First-principles data

Formula  Symmetry  System  Theory  Remark  Result  measured
β-zinc molybdate(001) slab  -  7.3 Å thick  HSE06 hybrid DFT  -  electron affinity (EA) 4.73 eV  -
VNbO4  Pmma  neutral oxygen self-interstitial, simulation box of 24 atoms  PBEsol+DMFT  -  largest paramagnetic-state d-shell local moment at long times 1.719 Bohr magnetons; largest instantaneous d-shell moment m_inst 2.094 Bohr magnetons  -
MgLa2(100) slab  Cmcm  3.8 Å thick  GGA-PBEsol  doubtful  DOS near EF (about ±0.2 eV) 1.823 states/eV per atom  -
LaIrAl2  R3m  -  MACE-MPA-0 (machine-learned potential)  -  heat of formation -0.72 eV atom⁻¹  -
MgCuAs  -  film, in (11-20) orientation,, film thickness ~8 Å, plane indexed on the ordered lattice, Cd replacing the outermost Mg atoms  HSE06 hybrid DFT  -  ionization energy 4.89 eV  -
CoPt6Ni5(010) slab  Cmmm  17.1 Å thick  PET-OMat-S (machine-learned potential)  -  γ_surf 2.10 J m⁻²  -
NbPd9Ag2  P4/mmm  indium on the palladium site (site 1 of 4), 1-in-18 replacement  r2SCAN+SOC  doubtful: it includes the strain energy of another functional's geometry  substitution energy 0.41 eV  -
Ca3CrN3(001) slab  Cmcm  7.5 Å thick  HSE06 hybrid DFT  doubtful: it includes the strain energy of another functional's geometry  γ_surf 0.85 J m⁻²  -
Na2HOBr  P21/m  neutral sodium vacancy (4-fold site), simulation box of 30 atoms  r2SCAN+D4  doubtful: the moment doesn't fit the electron count, so bands are partly filled on this k-mesh  cell spin magnetic moment 0.669 Bohr magnetons; highest spin moment of any atom 0.120 Bohr magnetons  -
Sr2PtNiO6(11-20) slab  R-3  11.1 Å thick  HSE06 hybrid DFT  -  calculated minimum direct energy gap 0.800 eV  -
Y4HfN5  I4/m  (110) surface, 21.3 Å film  HSE06 hybrid DFT  -  calculated energy band gap 0.00 eV  -
MoPd3  R-3m  (11-20) surface, 11.0 Å film  r2SCAN+rVV10+SOC  -  WF 4.56 eV  -
CaZn  Cmcm  neutral zinc vacancy, simulation box of 24 atoms  HSE06 hybrid DFT  -  DOS near EF (about ±0.4 eV) 0.630 states/eV per atom  -
Co2Pd3Ni(11-20) slab  P3m1  6.6 Å thick  GGA-PBEsol  -  DOS near EF (about ±0.2 eV) 1.434 states/eV per atom; spin polarization around the Fermi energy -53.09 %; highest spin moment of any atom 2.002 Bohr magnetons  -
ScFe2CP  Cmcm  titanium on the scandium site, 1-in-6 replacement  MACE-MPA-0 (machine-learned potential)  -  substitution energy 0.82 eV  -
Ra2Sr4NiPdO10  C2/m  -  PET-MAD-S 1.6 (machine-learned potential)  -  G_VRH 55.33 GPa; E_Hill 138.8 GPa; highest Gamma-point phonon wavenumber of the calculated cell 566.8 cm-1; Poisson's ratio (Hill) 0.254; polycrystalline longitudinal elastic wave velocity vl 4.942 km/s; transverse elastic wave velocity in the polycrystal 2.838 km/s  -
rock-salt CaO  Fm-3m  Cd substituting for Ca, 1 in 16  evGW0@r2SCAN  -  calculated largest spacing between adjacent energy levels near the Fermi level 5.806 eV; calculated gap between the highest occupied and lowest unoccupied levels 5.806 eV  undoped CaO (Fm-3m): band gap = 6.9 eV (direct, from optical data)
Mg2Y3Ag  P4/mmm  -  r2SCAN meta-GGA  -  length of lattice vector a 3.734 Å; unit-cell edge length c 11.31 Å; mass per unit volume 4.458 g/cc; mean NN distance 3.214 Å; shortest interatomic distance 3.168 Å  -
1T-tin(IV) sulfide  -  germanium on the tin site, 1-in-9 replacement  HSE06+D3(BJ)  -  calculated largest spacing between adjacent energy levels near the Fermi level 2.248 eV; calculated gap between the highest occupied and lowest unoccupied levels 2.248 eV  undoped SnS2 (P-3m1): band gap = 2.2 eV (298 K, direct)
In3Se4  R-3m  Ag substituting for In (3-fold site), 1 in 12  BEEF-vdW  -  DOS near EF (about ±0.4 eV) 0.199 states/eV per atom  -
L10 VRh(101) slab  -  10.8 Å thick  r2SCAN meta-GGA  doubtful: the cells may differ in a second way, such as a distortion that only some of them made, so their differences needn't come from the stated change  WF 4.50 eV  -
Pt4Au(100) slab  I4/m  9.4 Å thick  optPBE-vdW  -  WF 5.57 eV  -
AuAl8(100) slab  I4/mmm  8.5 Å thick  DFT-LDA  -  WF 4.08 eV  -
Sc2ZrAl6  P6/mmm  neutral aluminum antisite on the zirconium site, simulation box of 54 atoms  HSE06 hybrid DFT  -  DOS near EF (about ±0.4 eV) 0.282 states/eV per atom  -